Computed values

monoclinic gallium sesquioxide, Ti dopant on a Ga site paired with a Ca dopant on a Ga site, charge +1, spin 1/2, on the Ga site with 6 O at a mean 2.00 Å and the Ga site with 6 O at a mean 2.00 Å, about C1 symmetry, nucleus: Ga with 6 O at 1.94 to 2.08 Å, 4.39 Å from the atom with the most spin
functional: r2SCAN on HSE06 geometries
remark: the isotropic part lacks core polarization; in a test radical the isotropic part was over 25% off the all-electron value
⁶⁹Ga isotropic hyperfine coupling: -14.6 MHz
⁶⁹Ga anisotropic hyperfine parameter b (A∥ = a + 2b): 0.82 MHz

GaN (gallium mononitride), Zn dopant on a Ga site paired with a Sc dopant on a Ga site, charge 0, spin 1/2, about Cs symmetry, nucleus: Ga with 4 N at 1.93 to 1.96 Å, 1.95 Å from the atom with the most spin
functional: HSE06 hybrid DFT
remark: the isotropic part lacks core polarization
⁶⁹Ga isotropic hyperfine coupling: -85.6 MHz
⁶⁹Ga anisotropic hyperfine parameter b (A∥ = a + 2b): 1.00 MHz